First-principles data

Q: What does rMS-RPBEl give for a cadmium-on-indium substitution (CdIn) (site 6 of 6) in In3 P2 Sb1 [Cm, no. 8] (site fraction 1/18)?
A: The calculated gap between filled and empty levels is 0.000 eV.